Within AM05, a neutral tellurium vacancy defect in PtSeTe [P3m1, trigonal] (supercell of 27 atoms) is found to have an electronic DOS in a window of about ±0.4 eV centered on the Fermi energy of 0.415 states/eV per atom.
A neutral C-on-Ge antisite (next to 1 C) in Si6Ge3CSn2 [P1] (36-atom cell, from the pure elements) was studied in MACE-MPA-0 (machine-learned potential), where its defect formation energy equals 2.05 eV.